Calculated properties

We ran PBEsol on Al2ScGaO6 in R3 and found that its density is 4.583 g/cm³, its mean nearest-neighbor separation is 1.912 angstrom, its cell parameter a is 4.987 angstrom, its unit cell dimension c is 13.35 angstrom, its average distance from Al to its 6 nearest neighbors is 1.938 angstrom and its average distance from Sc to its 6 nearest neighbors is 2.101 angstrom.
When a neutral vacancy on the Nb sublattice (V_Nb) in Nb2CN in R-3m (supercell of 28 atoms) is calculated with LDA, the near-Fermi-level density of states (DOS, window half-width ≈ 0.4 eV) is 0.336 states/eV per atom.
We ran rev-vdW-DF2 on a sheet of SnGeSeTe in Pm (3 layers) (remark: doubtful) and found that its electron affinity is 3.57 eV.
We ran r2SCAN+D3(BJ)-ATM on a (100) slab of ZnAgZrC2 in I-4m2 (6.1 Å thick film) and found that its work function is 3.58 eV.
When a (11-20) slab of Al2InSrSb in P3m1 (4.5 Å thick film) is calculated with MACE-MPA-0 (machine-learned potential), the specific surface energy is 0.46 J/m².
When a neutral vacancy on the Zr sublattice (V_Zr) (next to 3 C and 3 N) in Zr2CN in P-3m1 (supercell of 36 atoms) is calculated with PBE, the average outward breathing displacement of the defect's nearest neighbours is 0.142 angstrom and the largest atomic shift in the host crystal is 0.168 angstrom.
When a (100) slab of ε-SnCu3 in Pmmn (8.5 Å thick film) is calculated with PBE, the near-Fermi-level density of states (DOS, window half-width ≈ 0.2 eV) is 0.315 states/eV per atom.
When P substituting for Te (site 3 of 6) in Hg6ZnSeTe6 in R3m (16.7% P) is calculated with PBE, the cell parameter a is 4.502 angstrom, the average of the 4 shortest interatomic distances from the doping site is 2.583 angstrom and the change in cell volume per atom is -4.979 %.
We ran rev-vdW-DF2 on a two-dimensional (2D) nanosheet of Pt3SSe5 in Cm (2-layer-thick film) and found that its calculated direct gap Eg,dir is 0.571 eV.
We ran GLLB-SC on a neutral vacancy on the O sublattice (V_O) in rutile tin dioxide (supercell of 24 atoms) and found that its calculated width of the largest electronic gap close to EF is 1.689 eV and its calculated energy gap between occupied and unoccupied states is 1.689 eV. Experiment gives undoped SnO2 (P42/mnm) a band gap of 3.5 eV (approximate).
When a (010) slab of AlGa2PAs2 in Imm2 (8.0 Å thick film) is calculated with HSE06@PBE, the electron affinity is 3.76 eV.
When a (010) slab of La2S3 (lanthanum sulfide) in Pnma (8.2 Å thick film) is calculated with LDA, the valence band maximum below the vacuum level is 5.11 eV.
We ran PBE on Si3GeO8 in P3m1 (remark: doubtful: the cell and its end members may not have kept one structure) and found that its ΔE_mix vs. P63/mmc SiO2 and P63/mmc GeO2 is 11.36 meV/atom.
When TiHfSrBaO6 in F-43m is calculated with PBE (remark: doubtful), the orientationally averaged effective hole mass (harmonic average) is 1.214 m_e.
When a (001) slab of FeSi-type AlPt (4.9 Å thick film) is calculated with SevenNet-0 (machine-learned potential), the specific surface energy is 1.17 J/m².
When a (010) slab of MoW2GeSi5 in Cm (4.6 Å thick film) is calculated with r2SCAN, the specific surface energy is 2.17 J/m².